Simulation summary

Q: What does rev-vdW-DF2 give for H2 adsorbed on Ru(10-15) precovered with 11.8 O per nm² (1.35 nm² cell) (remark: the search may have missed a lower arrangement of the layer)?
A: The shortest bond from adsorbate H to surface Ru is 1.80 Å and the H-H bond length within the adsorbate is 0.86 Å.

Q: What does r2SCAN give for tungsten on the gallium site in zinc-blende gallium(III) arsenide in F-43m (remark: this charge state isn't settled)?
A: The Bader charge of the W atom (defect charge 0) is 0.87 e.

Q: What does PBE0-D3(BJ) give for the gas-phase reaction GeHF3 → GeHF2 + F?
A: The Ge-F distance to the leaving ligand in the reactant is 1.702 Å, the total Wiberg-Mayer bond order to the leaving ligand is 0.70, the relaxed force constant of the bond that breaks is 498 N/m, the Bader charge on the leaving ligand in the reactant is -0.70 e and the electronic dissociation energy to unrelaxed fragments is 534 kJ/mol.

Q: What does PBEsol ΔSCF on r2SCAN+rVV10 geometries give for an F atom (bonded to W; one of 4 alike) of intact adsorbed WF6 on Mo(110), with half a layer of O in threefold hollows (2×1) (coverage 0.89 per nm²) (remark: not checked against measurements)?
A: The core-level F 1s binding-energy shift (relative to F bonded to W in gaseous WF6, after adding the adsorbate-free surface's work function) is -3.81 eV.

Q: What does HSE06 give for interstitial H in amorphous In-Zn oxide (In:Zn = 5:1) (Fermi level at the conduction band minimum, against ½H2) (remark: a learned potential made the glass; not checked against measurements; some of its traps are shallow in r2SCAN, and may ionise in a larger cell)?
A: The standard deviation over sites of the formation energy (charge -1) is 0.47 eV.

Task: estimate the LAK on r2SCAN geometries result for an In atom (bonded to 5 O; 2.89 Å from the defect) at interstitial H (charge -1; as H on metal; nearest metals Zn at 1.7 Å, In at 2.1 Å, Zn at 2.9 Å, In at 2.9 Å and Ga at 3.3 Å) in low-density a-InGaZnO4 model with ρ = 4.75 g·cm⁻³ (remark: such values missed their lab check, which had only other elements; a learned potential made the glass; usually not the lowest form at this charge).
Answer: quadrupole coupling C_Q of ¹¹⁵In -275 MHz

Task: estimate the one-shot HSE06 on r2SCAN+rVV10 orbitals and geometries result for a free-standing HfO2 slab (parent phase: polar orthorhombic Pca21, orientation: (101), cation layers: 8) (polar axis c, in-plane lattice relaxed, with areas as cut, with 1 × (OH⁻ added on the positive face and H⁺ added on the negative face) per 36 Å² cell) (remark: not checked against measurements; rough, as the bare film leaves this phase).
Answer: energy change from the bare film (per pair of charges put on the faces, taking up H2O, negative if favorable) 0.397 eV

Q: What does HSE06 + one-dimensional multiphonon theory give for sulfur on the oxygen site in α-aluminium oxide in R-3c (spin state with total moment 0 μB for defect charge +2 and 1 μB for defect charge +1) (remark: one charge is never the lowest (negative U); a lower electronic state was found; one vibration describes it poorly; other routes probably dominate; such values missed their lab check badly, and real capture can be far faster)?
A: The direct multiphonon capture cross-section at 300 K (electron capture at charge +2) is 5.6e-22 cm², the direct multiphonon capture cross-section at 150 K (electron capture at charge +2) is 6.2e-22 cm², the direct multiphonon capture cross-section at 450 K (electron capture at charge +2) is 1.2e-21 cm², the direct multiphonon capture coefficient at 300 K (electron capture at charge +2) is 1.1e-14 cm³/s and the activation energy of the capture cross-section near 300 K (electron capture at charge +2) is 0.02 eV.

Q: What does r2SCAN-D4/SMD//B3LYP-D4 with 12 explicit outer waters give for the conversion of [Ti(OH)4(H2O)2] to [TiO(CHO2)(OH)(H2O)3] in water with uptake of CH2O2 and release of H2O (ligand, in any protonation state: formate) (remark: not checked against measurements, and ωB97M-V/SMD's mean absolute error on binding constants is 1.8 log units)?
A: The log10 of the equilibrium constant at 25 °C is 6.4.

Q: What does vdW-DF2 give for pyridine adsorbed on bare RuAl(110) (coverage 1.00 per nm², intact) (remark: the same calculation in r2SCAN+rVV10 missed its lab check)?
A: The adsorption energy (negative if bound) is -0.46 eV.

Task: estimate the r2SCAN ΔSCF result for the nitrogen–fluorine complex (N_Si–F_i) in diamond cubic silicon in Fd-3m (charge 0, atom: N with 3 Si at 1.82 to 1.84 Å and 1 F at 2.34 Å, part of the defect) (remark: such values missed their lab check; one k-point can split like atoms by about 0.3 eV).
Answer: core-level N 1s binding-energy shift (relative to N on Si's site at charge -1) 0.29 eV, initial-state part of the N 1s shift (relative to N on Si's site at charge -1) 0.15 eV and final-state (screening) part of the N 1s shift (relative to N on Si's site at charge -1) 0.14 eV

Q: What does optB88-vdW//r2SCAN+rVV10 give for the reaction [C6H6N]* + Ru(EtCp)2 → EtCp* + [C6H6N]Ru(EtCp)* (Ru(EtCp)2 = bis(ethylcyclopentadienyl)ruthenium) at a full inhibitor layer of aniline (bound by aniline + OH* → C6H6N* + H2O; 2.3 per nm²) on hydroxylated monoclinic ZrO2 (-111) surface with a bridging OH density of 4.5 nm⁻² (1.33 nm² supercell) (remark: not checked against measurements; from a constrained structure, not a true saddle)?
A: The transition-state energy (relative to the separated reactants) is 0.73 eV and the activation barrier (from the adsorbed state) is 1.94 eV.

Task: estimate the r2SCAN-D4//ωB97X-D3(BJ) result for the gas-phase dissociation Ti(OH)3 → Ti(OH)2 + OH (remark: not checked against measurements).
Answer: bond dissociation energy at 0 K 5.11 eV

Q: What does LAK on r2SCAN geometries give for a Zn atom (neighbours O at 2.00, 2.02, 2.03, 2.10 and 2.17 Å; H at 1.83 Å; nearest metal Ga at 2.75 Å; 1.83 Å from the defect) at interstitial H (charge 0; as H on metal; nearest metals Zn at 1.8 Å, In at 2.4 Å, Ga at 2.7 Å, In at 3.0 Å and Ga at 3.1 Å) in amorphous In-Ga-Zn-O (In:Ga:Zn = 10:1:1) (remark: a learned potential made the glass; this form is never the stable one in HSE06)?
A: The net s spin on the atom (in its PAW sphere) is -0.007 electrons, the net p spin on the atom (in its PAW sphere) is -0.002 electrons and the net d spin on the atom (in its PAW sphere) is 0.057 electrons.

Q: What does harmonic transition-state theory on optB88-vdW//rev-vdW-DF2 give for Al(C2H5)F* → AlF* + C2H5* on Al/Rh-terminated RhAl(110) (remark: the same calculation in rev-vdW-DF2 missed its lab check on barriers)?
A: The log10 of the forward rate constant in s⁻¹ (200 °C) is 5.6, the log10 of the forward rate constant in s⁻¹ (300 °C) is 6.8, the log10 of the forward rate constant in s⁻¹ (400 °C) is 7.7 and the log10 of the backward rate constant in s⁻¹ (300 °C, per site at unit coverages) is 8.7.

Task: estimate the HISS result for a vacancy of O in bixbyite In2O3 in Ia-3 (net spin 0 μB at charge +2 and 1 μB at charge +1) (remark: the host also self-traps holes; such barriers missed their lab check, and real ones can be far lower).
Answer: classical capture barrier from the configuration-coordinate curves (hole capture at charge +1) 1.57 eV

Q: What does HSE06 + transition-state theory with r2SCAN prefactors give for H interstitial in an amorphous In-Ga mixed oxide (In:Ga = 1:1 by moles of metal) (number of atoms: 180, sample index: 1) (remark: a learned potential made the glass; the activation energy is too high, to judge by measurements)?
A: The log10 of the defect's diffusivity in cm²/s (charge +1, at 100 °C) is -20.3, the log10 of the defect's diffusivity in cm²/s (charge +1, at 200 °C) is -16.4, the log10 of the defect's diffusivity in cm²/s (charge +1, at 300 °C) is -13.7 and the log10 of the defect's diffusivity in cm²/s (charge +1, at 400 °C) is -11.9.

Q: What does HSE06-D3(BJ) on r2SCAN+rVV10 geometries give for a parallel bilayer of PtSe2 in AbC BcA stacking (sites lettered from the bottom, anions in capitals) (remark: not checked against measurements; sensitive to the layer spacing, which this method didn't relax)?
A: The energy relative to AbC AbC stacking is 71.44 meV per unit cell.

Q: What does r2SCAN-D4/SMD//B3LYP-D4 with no outer waters give for the formation of [Fe(H3SiO4)(H2O)5]²⁺ from [Fe(H2O)6]³⁺ and H3SiO4⁻ in aqueous solution with release of H2O (ligand, in any protonation state: silicate) (remark: the same calculation in ωB97M-V/SMD missed its lab check; the method's mean absolute error on like measurements is 8.8 log units)?
A: The log10 of the binding constant at 25 °C is 24.9.

Q: What does r2SCAN give for a Ga atom (neighbours O at 1.81, 1.84 and 1.89 Å; nearest metal In at 2.95 Å; 1.78 Å from the defect) with the most spin in its sphere at an O vacancy (charge +1; the missing O was bonded to 3 In and 1 Ga; nearest metals Ga at 1.8 Å, In at 2.3 Å, In at 2.4 Å, In at 3.2 Å and In at 3.7 Å) in amorphous indium gallium oxide with an atomic In:Ga ratio of 3:1 (remark: not checked against measurements; a learned potential made the glass; it may ionize in a larger cell; this method's Ga and In couplings were 30 to 70% too small in two measured radicals; the isotropic part lacks core polarization; this form is never the stable one in HSE06)?
A: The isotropic ⁶⁹Ga hyperfine coupling is 1447 MHz, the principal ⁶⁹Ga hyperfine value (smallest in size) is 1394 MHz, the principal ⁶⁹Ga hyperfine value (middle in size) is 1396 MHz and the principal ⁶⁹Ga hyperfine value (largest in size) is 1552 MHz.

Task: estimate the harmonic transition-state theory on optB88-vdW//rev-vdW-DF2 result for the dissociation of adsorbed AlClI3 into adsorbed AlClI2 and I on the Al/Co-terminated CoAl(110) surface (remark: the same calculation in rev-vdW-DF2 missed its lab check on barriers; an adsorbate has partly split; the saddle is mainly another motion than the bond's breaking).
Answer: log10 of the backward rate constant in s⁻¹ (300 °C, per site at unit coverages) -2.1

Q: What does TASK on r2SCAN geometries give for Ti-substituted β-Ga2O3 (C2/m, Ti on Ga sites, Ti/(Ti+Ga) = 4.17 at.%, 1.6×10²¹ cm⁻³) (dopants: neutral and periodic, site neighbors: 6 O, lattice: undoped r2SCAN, site symmetry: m, SOC: off) (remark: the same calculation in HSE06 missed its lab check; other states lie between the host-like edges)?
A: The calculated change in the band gap on doping (between the host-like band edges) is 0.148 eV.

Q: What does optB88-vdW//rev-vdW-DF2 give for the reaction 3 IrF6(g) + 19/2 SiH3N(CH3)2(g) → Ir3Si5(s) + 9/2 SiF4(g) + 19/2 HN(CH3)2(g) + 19/2 H2(g) (remark: this method missed its lab check, putting depositions too far uphill)?
A: The electronic reaction energy is -43.19 eV, the reaction free energy with each gas at 1 bar (200 °C) is -48.48 eV, the reaction free energy with each gas at 1 bar (300 °C) is -49.64 eV and the reaction free energy with each gas at 1 bar (400 °C) is -50.79 eV.

Q: What does rev-vdW-DF2 give for the reaction Ti(N(CH3)2)2Cl2* + SiH3* → Ti(N(CH3)2)2Cl* + SiH3Cl* on Si-terminated C54-TiSi2(111) (remark: this method missed its lab check)?
A: The activation barrier from the separately adsorbed reactants is 1.15 eV.

Task: estimate the rev-vdW-DF2 result for the reaction Rh(C2H4)2(acac)(g) + 9 O2(g) → Rh(s) + 9 CO2(g) + 11/2 H2(g) + 2 H2O(g) (acac: acetylacetonate) (remark: this method missed its lab check, putting depositions too far uphill).
Answer: electronic reaction energy -35.90 eV, reaction free energy with each gas at 1 bar (200 °C) -40.28 eV, reaction free energy with each gas at 1 bar (300 °C) -41.03 eV and reaction free energy with each gas at 1 bar (400 °C) -41.79 eV

Task: estimate the rev-vdW-DF2 result for ZnEt2 adsorbed on bare TiN(100) (coverage 0.56 per nm², intact).
Answer: shortest bond from adsorbate Zn to surface N 2.13 Å

Q: What does PBE0-D3(BJ)//ωB97X-D3(BJ) give for Cl⁻ formation from gaseous MoF2Cl4 by electron-induced ion-pair dissociation, leaving MoF2Cl3⁺ (remark: not checked against measurements)?
A: The thermochemical threshold energy at 0 K is 7.31 eV.

Q: What does r2SCAN ΔSCF on r2SCAN+rVV10 geometries give for a Si atom (bonded to 2 H, and to O and Ir of the surface) of intact adsorbed SiH2 on 0.25 ML O(fcc)/Ir(111)-(2×2) (adsorbate coverage of 0.98 per nm²) (remark: not checked against measurements; at best metastable, as a reacted form is lower; a bond of the surface opens)?
A: The core-level Si 2p3/2 binding-energy shift (relative to Si bonded to 2 H in gaseous SiH2, after adding the adsorbate-free surface's work function) is -3.13 eV, the initial-state part of the Si 2p3/2 shift (relative to Si bonded to 2 H in gaseous SiH2, after adding the adsorbate-free surface's work function) is 0.48 eV and the final-state (screening) part of the Si 2p3/2 shift (relative to Si bonded to 2 H in gaseous SiH2, after adding the adsorbate-free surface's work function) is -3.61 eV.

Q: What does r2SCAN on HSE06 geometries give for the nitrogen–copper complex (N_O–Cu_i) in α-quartz silicon dioxide (charge +2, spin 1, about C1 symmetry, nucleus: O with 2 Si at 1.68 Å and 1 Cu at 1.91 Å, 3.75 Å from the atom with the most spin) (remark: in a test radical the isotropic part was over 25% off the all-electron value)?
A: The isotropic ¹⁷O hyperfine coupling a is -8.65 MHz and the axial ¹⁷O hyperfine coupling b (A∥ = a + 2b) is -4.18 MHz.

Q: What does scalar-relativistic r2SCAN give for a neutral Ta atom interacting with a neutral Os atom in vacuum (lowest state identified, atoms colliding head-on, vs. initial relative kinetic energy) (remark: not checked against measurements)?
A: The distance of closest approach (at 300 eV) is 0.979 Å, the distance of closest approach (at 1000 eV) is 0.758 Å and the distance of closest approach (at 3000 eV) is 0.578 Å.

Q: What does binary-encounter-Bethe (BEB) theory on Hartree-Fock orbitals with an ωB97M-V threshold give for gaseous Ta(NtBu)(NEtMe) (name: (tert-butylimido)(ethylmethylamido)tantalum) (remark: not checked against measurements; Hartree-Fock's electronic state may differ from DFT's)?
A: The electron-impact ionization rate coefficient (Maxwellian electrons, kT = 2 eV) is 1.9e-15 m³/s, the electron-impact ionization rate coefficient (Maxwellian electrons, kT = 3 eV) is 9.4e-15 m³/s, the electron-impact ionization rate coefficient (Maxwellian electrons, kT = 5 eV) is 4.6e-14 m³/s and the electron-impact ionization rate coefficient (Maxwellian electrons, kT = 10 eV) is 2.1e-13 m³/s.

Task: estimate the transition-state theory on ωB97M(2)//PBE0-D3(BJ) result for the gas-phase reaction AlCl3 + HF → AlFCl2 + HCl (remark: not checked against measurements; the saddle lies below the separated products; the reactants first form a complex; the barrier from the reactants' complex may be much higher).
Answer: log10 of the rate per molecule in s⁻¹ under 100 Pa of the co-reactant (200 °C) 6.9, log10 of the rate per molecule in s⁻¹ under 100 Pa of the co-reactant (300 °C) 6.3 and log10 of the rate per molecule in s⁻¹ under 100 Pa of the co-reactant (400 °C) 5.8